crystal, symmetry, case, functional, result, experiment
tetragonal Pd2CuSn, I4/mmm, -, r2SCAN, volume 15.3 Å³/atom, -
tetragonal Ta2TcN2, I4/mmm, -, r2SCAN, energy above competing phases -6 meV/atom; states at Fermi level 0.11 per eV per atom, -
monoclinic LiCu2CoO4, P2/m, -, r2SCAN+U, largest atomic moment 0.60 μB; magnetisation 0.28 T; size of the spin polarisation at Fermi level 16 %; lead of parallel spins over the best other order 27 meV per magnetic atom, -
VO, P2/c, -, r2SCAN+U, energy of formation -2.09 eV/atom, VO (Fm-3m): formation enthalpy = -2.2 eV/atom (298 K)
orthorhombic LiBO2, Pna21, -, r2SCAN, energy of formation -2.54 eV/atom, "LiBO2 (monoclinic, P21/c): formation enthalpy = -1019.2 kJ/mol, or -2.6408 eV/atom (298 K)"
Rb2Zn(CO3)2, R-3m, -, HSE06, calculated band gap 5.12 eV, -
BaAu2Ge2, P4/nmm, -, r2SCAN, energy of formation -0.53 eV/atom, -
cubic Rb2HgBeF6, Fm-3m, -, HSE06, calculated band gap 4.65 eV, -
tetragonal TiCu2, I4/mmm, -, r2SCAN, net moment 0.00 μB/atom, -
Ti3Nb3Sn2, R32, -, PBE, bulk modulus 135 GPa, -
Na2Hg2MnS4, P42/n, -, PBE, largest atomic moment 4.10 μB; magnetisation 0.00 T; lead of parallel spins over the best other order -4 meV per magnetic atom, -
trigonal Y3CI3, P-31m, -, r2SCAN, density 5.11 g/cm³; cohesive energy 4.55 eV/atom; states at Fermi level 0.31 per eV per atom, -
monoclinic Cs2(OH)I, P21/m, -, r2SCAN+rVV10, energy of formation -1.58 eV/atom, -
monoclinic La2CuTiO6, P21/m, -, r2SCAN, largest atomic moment 0.60 μB; magnetisation 0.00 T; lead of parallel spins over the best other order -72 meV per magnetic atom, -
tetragonal Cs2AgMnCl6, I4/mmm, -, r2SCAN+U, volume 27.0 Å³/atom, -
Rb2Pt, P63/mmc, -, HSE06, calculated least direct gap 2.34 eV, -
hexagonal Ba2ZnSi3, P6/mmm, -, r2SCAN, net moment 0.00 μB/atom, -
monoclinic Co2FeCl7, C2/m, -, r2SCAN+U, energy of formation -1.05 eV/atom, -
hexagonal KGe3NbO9, P-6c2, compare: mixture, RPBE, band gap in RPBE 3.19 eV, -
hexagonal LaPtPb, P63/mmc, -, r2SCAN, bulk modulus 81 GPa, -
tetragonal CsSrBi, P4/nmm, -, PBE, net moment 0.00 μB/atom, -
hexagonal ThMoPd6, P63/mmc, -, r2SCAN, density 11.94 g/cm³; cohesive energy 4.96 eV/atom; states at Fermi level 0.451 per eV per atom, -
monoclinic Rb2Ti2O5, C2/m, -, r2SCAN+U, density 3.84 g/cm³; energy above competing phases -14 meV/atom, -
monoclinic AgCoCrF6, Pc, -, r2SCAN+U, volume 12.9 Å³/atom, -